DFT results

Crystal & Space group & System & Method & Remark & Result \\
\hline
BaAlSn3 & C2/m & - & r²SCAN & - & theoretical density 5.50 g cm⁻³; E$_{hull}$ (compound itself excluded from the hull) 35 meV atom⁻¹; cohesive energy per atom 3.46 eV atom⁻¹; total density of states (TDOS) at E$_{F}$ 0.08 per eV per atom \\
Mn2MoSi & Fm-3m & - & linear response in r2SCAN & - & e-ph coupling parameter λ from the r²SCAN meta-GGA 0.22 \\
ZnWSiN$_{4}$ & R3m & - & r²SCAN & the magnetic order is undecided & maximum local moment m$_{max}$ 0.09 μB; μ_0M_s 0.04 T; magnitude of the spin polarization at the Fermi level 47 %; energetic preference for ferromagnetism over the lowest-lying alternative ordering 4 meV per magnetic atom \\
VP & I41md & (103) surface, another cut & r²SCAN & - & surface energy per unit area 2.20 J/m^2 \\
SrTe & P63/mmc & - & r²SCAN & - & magnetization M 0.00 μ_B/atom \\
Mo3Co4ZnGe4 & I-42m & - & HSE06 & - & computed E$_{g}$ 0.63 eV \\
MnFeSe$_{2}$I & I$\bar{4}$2d & - & r2SCAN+rVV10 & - & theoretical density 4.83 g cm⁻³; E$_{hull}$ (compound itself excluded from the hull) 89 meV atom⁻¹; cohesive energy per atom 3.58 eV atom⁻¹ \\
Ba$_{3}$NiPd$_{5}$ & P$\bar{3}$m1 & compare: mixture & PBEsol & - & volume V from the PBE functional revised for solids (PBEsol) 19.99 A^3/atom; energy of formation ΔE$_{f}$ (GGA-PBEsol) -0.502 eV atom⁻¹ \\
Cr2CoGa & P-3m1 & compare: mixture & PBEsol & - & GGA-PBEsol bandgap E$_{g}$ 0.00 eV \\
ZnSnS & P$\bar{3}$m1 & - & r2SCAN+rVV10 & - & E$_{f}$ -0.34 eV atom⁻¹ \\
Y2Mo3N6 & P63/mcm & - & r²SCAN & - & E$_{f}$ -1.16 eV atom⁻¹ \\
(0 0 1)-oriented BiHfTaO$_{6}$ surface & Pna2$_{1}$ & - & r²SCAN & - & surface energy per unit area 1.01 J/m^2 \\
YPtGe & Pmmn & - & r²SCAN & - & shear modulus of elasticity 60 GPa; Young's modulus E 156 GPa \\
Y$_{2}$GeTe$_{4}$ & Cm & - & r2SCAN+rVV10 & - & magnetization M 0.00 μ_B/atom \\
CuMg$_{2}$NiO$_{4}$ & I4/mcm & - & r2SCAN+U & - & theoretical density 5.25 g cm⁻³ \\
Cu3Si2Bi3 & P1 & - & r2SCAN+rVV10 & - & theoretical density 8.33 g cm⁻³; E$_{hull}$ (compound itself excluded from the hull) 74 meV atom⁻¹; cohesive energy per atom 3.68 eV atom⁻¹; total density of states (TDOS) at E$_{F}$ 0.19 per eV per atom \\